Calculated properties

We ran r²SCAN with spin–orbit coupling on electrons in WMoS4 (P-6m2) (remark: The undoped crystal's own electrons and holes change the coefficient by 10 μV/K or more up to 10¹⁸ per cm³ at 900 K, and the second set's often at heavier doping and lower temperature too. Those values hang on the gap, and on giving electrons and holes the same relaxation time. r2SCAN usually makes a gap too narrow. HSE06 gives these bands a gap of 1.34 eV) and found that its Seebeck coefficient (1e+18 cm⁻³ doping, 600 K) is -687 μV K⁻¹, its Seebeck coefficient (1e+19 cm⁻³ doping, 600 K) is -489 μV K⁻¹, its Seebeck coefficient (1e+20 cm⁻³ doping, 600 K) is -295 μV K⁻¹ and its Seebeck coefficient (1e+21 cm⁻³ doping, 600 K) is -125 μV K⁻¹.
When electrons in ZnGeSe2 (P3m1) is calculated with r²SCAN with spin–orbit coupling, the Seebeck coefficient (1e+18 cm⁻³ doping, 600 K) is -563 μV K⁻¹, the Seebeck coefficient (1e+19 cm⁻³ doping, 600 K) is -369 μV K⁻¹, the Seebeck coefficient (1e+20 cm⁻³ doping, 600 K) is -208 μV K⁻¹ and the Seebeck coefficient (1e+21 cm⁻³ doping, 600 K) is -93 μV K⁻¹.
We ran HSE06 with spin–orbit coupling on conduction electrons in gahnite (zinc aluminate) and found that its Seebeck coefficient (1e+18 cm⁻³ doping, 600 K) is -456 μV K⁻¹, its Seebeck coefficient (1e+19 cm⁻³ doping, 600 K) is -262 μV K⁻¹ and its Seebeck coefficient (1e+20 cm⁻³ doping, 600 K) is -99 μV K⁻¹.
When electrons in hexagonal Rb3Sb (P63/mmc) is calculated with r²SCAN with spin–orbit coupling (remark: The undoped crystal's own electrons and holes change the coefficient by 10 μV/K or more up to 10¹⁸ per cm³ at 600 K and up to 10¹⁹ at 900 K, and the second set's often at heavier doping and lower temperature too. Those values hang on the gap, and on giving electrons and holes the same relaxation time. r2SCAN usually makes a gap too narrow. HSE06 gives these bands a gap of 0.59 eV), the Seebeck coefficient (1e+18 cm⁻³ doping, 600 K) is -289 μV K⁻¹, the Seebeck coefficient (1e+19 cm⁻³ doping, 600 K) is -177 μV K⁻¹ and the Seebeck coefficient (1e+20 cm⁻³ doping, 600 K) is -62 μV K⁻¹.
When holes in Pd(NO3)2 (P21/c) is calculated with HSE06 with spin–orbit coupling, the Seebeck coefficient (1e+18 cm⁻³ doping, 600 K) is 785 μV K⁻¹, the Seebeck coefficient (1e+19 cm⁻³ doping, 600 K) is 587 μV K⁻¹, the Seebeck coefficient (1e+20 cm⁻³ doping, 600 K) is 388 μV K⁻¹ and the Seebeck coefficient (1e+21 cm⁻³ doping, 600 K) is 188 μV K⁻¹.
When holes in Al4(P2S6)3 (C2) is calculated with HSE06 with spin–orbit coupling, the Seebeck coefficient (1e+18 cm⁻³ doping, 600 K) is 730 μV K⁻¹, the Seebeck coefficient (1e+19 cm⁻³ doping, 600 K) is 532 μV K⁻¹, the Seebeck coefficient (1e+20 cm⁻³ doping, 600 K) is 336 μV K⁻¹ and the Seebeck coefficient (1e+21 cm⁻³ doping, 600 K) is 153 μV K⁻¹.
When conduction electrons in zinc oxide (P63mc) is calculated with r²SCAN with spin–orbit coupling, the Seebeck coefficient (1e+18 cm⁻³ doping, 600 K) is -371 μV K⁻¹ and the Seebeck coefficient (1e+19 cm⁻³ doping, 600 K) is -188 μV K⁻¹.
When valence-band holes in TaCuO3 (Pnma) is calculated with r²SCAN with spin–orbit coupling (remark: The undoped crystal's own electrons and holes change the coefficient by 10 μV/K or more up to 10¹⁸ per cm³ at 600 K and up to 10²⁰ at 900 K, and the second set's often at heavier doping and lower temperature too. Those values, of which some even have their sign reversed, hang on the gap, and on giving electrons and holes the same relaxation time. r2SCAN usually makes a gap too narrow. HSE06 gives these bands a gap of 2.03 eV; The holes are so heavy that they may hop rather than move in bands, which the calculation assumes), the Seebeck coefficient (1e+18 cm⁻³ doping, 600 K) is 328 μV K⁻¹, the Seebeck coefficient (1e+19 cm⁻³ doping, 600 K) is 647 μV K⁻¹, the Seebeck coefficient (1e+20 cm⁻³ doping, 600 K) is 456 μV K⁻¹ and the Seebeck coefficient (1e+21 cm⁻³ doping, 600 K) is 258 μV K⁻¹.
When valence-band holes in AgYO2 (P63/mmc) is calculated with HSE06 with spin–orbit coupling, the Seebeck coefficient (1e+18 cm⁻³ doping, 600 K) is 843 μV K⁻¹, the Seebeck coefficient (1e+19 cm⁻³ doping, 600 K) is 644 μV K⁻¹, the Seebeck coefficient (1e+20 cm⁻³ doping, 600 K) is 446 μV K⁻¹ and the Seebeck coefficient (1e+21 cm⁻³ doping, 600 K) is 245 μV K⁻¹.
We ran r²SCAN with spin–orbit coupling on conduction electrons in InZn2SbO6 (R3) and found that its Seebeck coefficient (1e+18 cm⁻³ doping, 600 K) is -396 μV K⁻¹, its Seebeck coefficient (1e+19 cm⁻³ doping, 600 K) is -206 μV K⁻¹ and its Seebeck coefficient (1e+20 cm⁻³ doping, 600 K) is -67 μV K⁻¹.
When electrons in NaY(BH4)4 (Cmcm) is calculated with r²SCAN with spin–orbit coupling, the Seebeck coefficient (1e+18 cm⁻³ doping, 600 K) is -644 μV K⁻¹, the Seebeck coefficient (1e+19 cm⁻³ doping, 600 K) is -446 μV K⁻¹, the Seebeck coefficient (1e+20 cm⁻³ doping, 600 K) is -251 μV K⁻¹ and the Seebeck coefficient (1e+21 cm⁻³ doping, 600 K) is -87 μV K⁻¹.
We ran r²SCAN with spin–orbit coupling on valence-band holes in lead zirconate (Imma) and found that its Seebeck coefficient (1e+18 cm⁻³ doping, 600 K) is 646 μV K⁻¹, its Seebeck coefficient (1e+19 cm⁻³ doping, 600 K) is 449 μV K⁻¹, its Seebeck coefficient (1e+20 cm⁻³ doping, 600 K) is 260 μV K⁻¹ and its Seebeck coefficient (1e+21 cm⁻³ doping, 600 K) is 111 μV K⁻¹.
We ran HSE06 with spin–orbit coupling on valence-band holes in ordered Ga0.5Al0.5Te (P-6m2) and found that its Seebeck coefficient (1e+18 cm⁻³ doping, 600 K) is 474 μV K⁻¹, its Seebeck coefficient (1e+19 cm⁻³ doping, 600 K) is 280 μV K⁻¹ and its Seebeck coefficient (1e+20 cm⁻³ doping, 600 K) is 111 μV K⁻¹.
When conduction electrons in MgSrBaSb2 (Cmc21) is calculated with r²SCAN with spin–orbit coupling (remark: The undoped crystal's own electrons and holes change the coefficient by 10 μV/K or more up to 10¹⁸ per cm³ at 900 K, and the second set's often at heavier doping and lower temperature too. Those values hang on the gap, and on giving electrons and holes the same relaxation time. r2SCAN usually makes a gap too narrow. HSE06 gives these bands a gap of 0.87 eV), the Seebeck coefficient (1e+18 cm⁻³ doping, 600 K) is -470 μV K⁻¹, the Seebeck coefficient (1e+19 cm⁻³ doping, 600 K) is -276 μV K⁻¹ and the Seebeck coefficient (1e+20 cm⁻³ doping, 600 K) is -110 μV K⁻¹.
We ran HSE06 with spin–orbit coupling on holes in BaBAsO5 (P3121) and found that its Seebeck coefficient (1e+18 cm⁻³ doping, 600 K) is 724 μV K⁻¹, its Seebeck coefficient (1e+19 cm⁻³ doping, 600 K) is 525 μV K⁻¹, its Seebeck coefficient (1e+20 cm⁻³ doping, 600 K) is 326 μV K⁻¹ and its Seebeck coefficient (1e+21 cm⁻³ doping, 600 K) is 116 μV K⁻¹.
We ran HSE06 with spin–orbit coupling on valence-band holes in V4Ag2CaO12 (P4/nbm) (remark: The holes are so heavy that they may hop rather than move in bands, which the calculation assumes) and found that its Seebeck coefficient (1e+18 cm⁻³ doping, 600 K) is 763 μV K⁻¹, its Seebeck coefficient (1e+19 cm⁻³ doping, 600 K) is 565 μV K⁻¹, its Seebeck coefficient (1e+20 cm⁻³ doping, 600 K) is 368 μV K⁻¹ and its Seebeck coefficient (1e+21 cm⁻³ doping, 600 K) is 176 μV K⁻¹.